Calculated properties

Formula & System & Theory & Remark & Shortest Zn-Si distance from the solute [Å] & Shortest Zn-Ta distance from the solute [Å] & Bader charge of the Zn solute [e] & Voronoi volume of the Zn solute [Å³] \\
\hline
Zn_Co at the Si-terminated CoSi$_2$(111)/Ta-terminated WC-type TaN(0001) coincidence interface & minimum-energy site, areal solute density 1/0.86 nm⁻², commensurate 7:12 surface cells, θ = 10.9°, ε(TaN) = -2.2%, -2.2% & r²SCAN & an idealized interface, with no sites tried inside the TaN & 2.41 & 2.69 & -0.07 & 14.8 \\